compound & symmetry & case & method & result \\
\hline
In3Y4Fe2 & P2/m & - & r2SCAN+SOC & net moment 0.3 μB per atom \\
Mo3Ta4 & I4/mmm & under uniaxial strain of -1% in the [100] direction & r2SCAN meta-GGA & volume 17 Å³ per atom \\
Co2Ga2Se5 & P-3m1 & - & r2SCAN+rVV10 & elastic constant C13 18.29 GPa; elastic constant C33 59.56 GPa; elastic constant C44 13.89 GPa; largest spin moment on one atom 1.183 μB; orbital moment of the most magnetic element 0.040 μB; Poisson's ratio (Hill average) 0.269 \\
CaGePd2Si & P4/nmm & - & DFT (PBEsol) & density of states within about 0.2 eV of the Fermi level 0.473 states/eV per atom \\
Co2MoSi3Ti3 & Amm2 & biaxially strained by -1% in the (001) plane & DFT (PBEsol) & calculated band gap 0.0 eV \\
tetragonal perovskite barium zirconium sulfide & - & - & N12 & elastic constant C33 159.7 GPa; elastic constant C44 24.71 GPa; Poisson's ratio (Hill average) 0.300; longitudinal speed of sound in a polycrystal 5.230 km/s; transverse speed of sound in a polycrystal 2.794 km/s; elastic Debye temperature 321.9 K \\
Pb3SrTa2O9 & P-3m1 & - & evGW@r2SCAN & calculated smallest direct gap 3.660 eV \\
ScTe2 & Immm & +0.5% uniaxial strain along [010] & DFT (PBEsol) & calculated band gap 0.0 eV \\
Co6Cu5Nb & Cmmm & - & DFT (PBEsol) & density 9.370 g/cm³; mean distance to the nearest neighbour 2.474 Å; lattice constant a 3.555 Å; lattice constant b 10.67 Å; lattice constant c 7.139 Å; mean distance from the Cu site to its first shell of neighbours 2.586 Å \\
BrCuINa & P3m1 & - & DFT (PBEsol) & lowest optical phonon at the zone centre (negative if imaginary) 29.89 cm⁻¹ \\
CH8AsN3O4 & P21/c & at 2 GPa & DSH & calculated smallest direct gap 8.118 eV \\
Hg5Se4Te & R3m & biaxially strained by -1.5% in the (0001) plane & DFT (PBEsol) & energy relative to the unstrained cell 3.539 meV/atom; mean in-plane stress, positive in tension -1.233 GPa \\
B4MnV2 & Immm & - & HSE06 hybrid DFT & density of states within about 0.2 eV of the Fermi level 0.255 states/eV per atom; spin polarisation near the Fermi level 17.36 %; largest spin moment on one atom 3.067 μB \\
NbPd2 & Immm & under uniaxial strain of +3% in the [100] direction & r2SCAN+D3(BJ)-ATM+SOC & calculated band gap 0.0 eV \\
As3Ga2In3Sb2 & Imm2 & - & DFT (PBEsol) & volume 28 Å³ per atom \\
Ba2La2O5 & P4/mmm & - & DSH & calculated band gap 4.4 eV \\